Within r²SCAN ΔSCF, an O atom (of a hydroxyl; neighbours In at 2.22 Å (which has 6 O), In at 2.24 Å (4 O), In at 2.46 Å (6 O); H at 1.004 Å; 1.0 Å from the defect) at interstitial H (charge -1; as a hydroxyl; nearest metals In at 2.5 Å, In at 2.6 Å, In at 2.7 Å, In at 2.8 Å and In at 2.9 Å) in amorphous In₂O₃ (a-In₂O₃) (remark: a learned potential made the glass; it may ionize in a larger cell; metals trap two of the electrons, and in HSE06 such forms are almost never as stable as charge +1; includes a lasting rearrangement of the glass; without the cell's charged background, about 0.2 eV higher per unit of positive charge) is found to have a XPS chemical shift ΔE_b of the O 1s level relative to its mean in the defect-free film of 1.44 eV.

An In atom (bonded to 5 O; to 6 O without the defect; 2.51 Å from the defect) at an O vacancy (charge +2; the missing O was bonded to 3 In and 2 Zn; nearest metals In at 2.3 Å, Zn at 2.5 Å, In at 2.5 Å, Zn at 2.5 Å and In at 2.6 Å) in a-In–Ga–Zn–O with cation ratio In:Ga:Zn = 4:1:1 was studied in r²SCAN (remark: not checked against measurements; a learned potential made the glass; includes a lasting rearrangement of the glass; without the cell's charged background, about 0.2 eV higher per unit of positive charge; with the core hole its sign may differ), where its initial-state indium 1s core-electron binding energy minus its mean value in the film without defects equals 0.41 eV and its initial-state In 1s core-level binding energy shift relative to the same atom in the defect-free structure equals 0.49 eV.

Within r²SCAN + T-matrix, a Ti dopant on a C site (TiC) in 3C-SiC in #216 (spin-1/2 defect with net charge +1, off-site Ti in a vacancy-interstitial-type geometry) (remark: not checked against measurements; the defect's scattering is probably a little low; a charged defect's resonance can depend on the cell's size; leaves out scattering by the defect's spin or reorientation) is found to have a f_res,min from the phonon scattering phase shifts, sharp or broad resonance of 4.9 THz.

Within r²SCAN, a defect pair of a S dopant on an O site and a missing O atom (SO–VO) in beta-Ga₂O₃ (at O sites with 3 Ga neighbors (average 1.91 Å) and 4 Ga neighbors (average 2.01 Å), spin moment 1 μB in the +3 charge state and 0 μB in the +2 charge state) (remark: one charge is never the lowest (negative U); the same atoms are lower as another defect; the pair isn't bound at some charges; one charge would lose its carrier to a band; the host also self-traps holes; such barriers missed their lab check, and real ones can be far lower) is found to have a hole capture barrier E_b (classical, CCD, initial charge state q = +2) of 0.41 eV.

Within r²SCAN+rVV10, polar orthorhombic ZrO₂ (No. 29) with 1.56% of the anions replaced by C and 1.56% of the O sites vacant to balance charge (unstressed Zr₃₂CO₆₂ supercell, single-domain, long axis labelled 1, positive 3 along the polarization relative to the fluorite parent phase) (remark: not checked against measurements) is found to have a piezoelectric strain coefficient d33 of -1.5 pm/V, a piezoelectric strain coefficient d31 of -1.9 pm/V, a piezoelectric strain coefficient d32 of -2.8 pm/V, a piezoelectric strain coefficient d15 of -1.7 pm/V, a piezoelectric strain coefficient d24 of 11.2 pm/V and an effective piezoelectric coefficient d33,f of a clamped film along c of -3.00 pm/V.

Within r²SCAN, Au at the Σ5 (001) twist grain boundary in fcc Cu (one solute atom per 0.64 nm²) (remark: only its sign was checked against measurements) is found to have a Rice-Wang embrittlement energy per solute atom, signed negative for embrittlers and positive for cohesion enhancers, solute at its lowest-energy site on either fracture surface of -0.09 eV and a ΔW_sep per unit area with the solute on its preferred fracture surface, at the most stable site of -0.02 J m-2.

Within r²SCAN, rutile GeO2 (P42/mnm) with H on 2.08% of the O sites (1.5×10²¹ cm⁻³) (periodic array of neutral dopants, at the undoped r2SCAN lattice, no spin-orbit coupling) (remark: the same calculation in HSE06 missed its lab check) is found to have a shift of the absorption onset to higher energy on filling the rigid bands of the undoped host with as many electrons of 1.523 eV, a Drude effective mass of the dopant-free host with as many conduction electrons, modelled with rigid bands of 0.492 mₑ and a bare plasma frequency ω_p of the pristine host under rigid-band n-type doping to the same carrier density of 2.05 eV.

Within PBE0-D3(BJ)//ωB97X-D3(BJ), the gas-phase dissociative ionization e⁻ + W(NtBu)2(NMe2)2 → W(NtBu)2(NMe2) + NMe2⁺ (rearranged) + 2 e⁻ (remark: not checked against measurements) is found to have a thermochemical onset at 0 K of 9.51 eV.

Cu(P(CH3)3)(acac) adsorbed on Al/Cu-terminated θ-CuAl2(101) (acac: acetylacetonate) was studied in rev-vdW-DF2 (remark: some starts fell apart, so it may be short-lived), where its change in zero-point vibrational energy (ZPVE) upon adsorption equals 0 eV, its net charge of the adsorbed species by Bader analysis equals -0.89 e, its ΔWF on adsorption, 1.88 nm² per adsorbate equals -1.21 eV and its highest-frequency harmonic mode of the adsorbate equals 3110 cm-1.

Within r²SCAN+rVV10, planar-constrained hexagonal h-ZnO with 4.17% of the cations replaced by Na and 4.17% by Y (unstressed, disorder represented by a single Zn₄₄Na₂Y₂O₄₈ quasirandom cell) is found to have an effective coordination number of Zn of 4.4, an average bond length l_av of Zn of 2.025 Å, an effective coordination number of Na of 4.8, an average bond length l_av of Na of 2.226 Å, an effective coordination number of Y of 4.9 and an average bond length l_av of Y of 2.175 Å.

Within GGA-PBEsol, Br at the coincidence interface of Cu(111) with Ru(0001) (one solute atom per 0.72 nm², matched at 13:12 surface cells, rotated by 16.1°, Ru strained by -2.7% and -2.7%) (remark: the same calculation in r2SCAN missed its lab check; an idealized interface, with no sites tried inside the Ru; the conductor would break within itself first) is found to have a ΔW_sep per solute atom (Rice-Wang), solute on the Ru fracture surface, negative for embrittlement of -3.82 eV.

A Rh dopant on a Ti site (RhTi) in antiferrodistortive SrTiO₃ (charge 0, spin 1/2, about C1 symmetry, nucleus: O with 1 Rh at 1.93 Å, 1 Ti at 2.02 Å and 3 Sr at 2.65 to 2.75 Å, 1.93 Å from the atom with the most spin) was studied in HSE (remark: some of the distortion may be the host's own), where its l = 1 component of the spin population in the atom's PAW sphere equals 0.083 electrons.